DFT results

Task: estimate the r2SCAN+rVV10 result for TaSn2S3Te2Se (Cm) (remark: doubtful: it includes the strain energy of another functional's geometry).
Answer: formation energy -0.52 eV per atom

Task: estimate the GGA-PBEsol result for Mn<sub>2</sub>HgGa (P4/mmm).
Answer: formation energy 0.16 eV per atom

Task: estimate the MACE-MPA-0 (machine-learned potential) result for Zr5B4 (R-3m).
Answer: formation energy -0.39 eV per atom

Task: estimate the TM result for Pt<sub>4</sub>Ni<sub>3</sub> (R3) (moments aligned ferromagnetically) (remark: doubtful: it includes the strain energy of another functional's geometry).
Answer: formation energy -0.04 eV per atom

Task: estimate the r2SCAN+D3(BJ)-ATM result for C<sub>14</sub>H<sub>4</sub>Se<sub>12</sub> (P-1) (remark: doubtful: it includes the strain energy of another functional's geometry).
Answer: formation energy 0.45 eV per atom

Q: What does GGA-PBEsol give for CuGa<sub>2</sub>Te<sub>4</sub> (I-42m) (relaxed from I-42m)?
A: The formation energy is -0.20 eV per atom.

Q: What does r²SCAN give for Mn<sub>3</sub>CoPtNi (P4mm) (remark: doubtful: it includes the strain energy of another functional's geometry)?
A: The formation energy is -0.40 eV per atom.

Q: What does HSE give for NbGeO4 (Cmmm) (remark: doubtful: it includes the strain energy of another functional's geometry)?
A: The formation energy is -2.20 eV per atom.

Q: What does GGA-PBEsol give for CsRbPtH<sub>4</sub> (I-4m2)?
A: The formation energy is -0.41 eV per atom.

Task: estimate the HSE result for Ge<sub>2</sub>W (I4/mmm).
Answer: formation energy 0.05 eV per atom

Q: What does GGA-PBEsol give for Ag<sub>3</sub>NbS<sub>3</sub>Te (R3m)?
A: The formation energy is -0.42 eV per atom.

Task: estimate the PET-OMAD-S (machine-learned potential) result for VSn<sub>2</sub>S<sub>6</sub> (R-3) (remark: doubtful: it includes the strain energy of another functional's geometry).
Answer: formation energy -0.53 eV per atom

Q: What does DFT-LDA give for 1T-manganese ditelluride?
A: The formation energy is -0.12 eV per atom.
As measured, MnTe2 (cubic, Pa-3) has a formation enthalpy of -123.4 kJ/mol (298 K).

Q: What does r²SCAN give for Ti<sub>3</sub>Cu<sub>2</sub>In<sub>3</sub> (P-62m) (remark: doubtful)?
A: The formation energy is -0.20 eV per atom.

Q: What does N12 give for BaLuLiS<sub>2</sub>Te (Cmcm) (remark: doubtful: it includes the strain energy of another functional's geometry)?
A: The formation energy is -1.55 eV per atom.

Q: What does r2SCAN+D3(BJ) give for TlGaSeTe (R3m)?
A: The formation energy is -0.31 eV per atom.

Q: What does HSE give for SnAg<sub>2</sub>SbBi<sub>2</sub> (Cm)?
A: The formation energy is 0.10 eV per atom.

Q: What does RPA@PBEsol give for Mn<sub>2</sub>FeAl (Fm-3m) (remark: not the ground state; doubtful: it includes the strain energy of another functional's geometry)?
A: The formation energy is -0.08 eV per atom.

Q: What does r²SCAN give for Gd<sub>6</sub>As<sub>2</sub>P<sub>3</sub>Te (C2/m)?
A: The formation energy is -1.77 eV per atom.

Task: estimate the OFR2 result for LiC<sub>2</sub>O<sub>2</sub> (C2/m).
Answer: formation energy -1.06 eV per atom

Q: What does GGA-PBEsol give for MnFe8Pt (Cmmm)?
A: The formation energy is 0.02 eV per atom.

Q: What does r²SCAN give for Pb<sub>3</sub>HgSe<sub>4</sub> (P1)?
A: The formation energy is -0.54 eV per atom.

Q: What does HSE give for MnGeS<sub>4</sub> (C2/m) (remark: doubtful: it includes the strain energy of another functional's geometry)?
A: The formation energy is -0.39 eV per atom.

Task: estimate the MACE-MPA-0 (machine-learned potential) result for Nb<sub>4</sub>Ag (Fmmm).
Answer: formation energy 0.03 eV per atom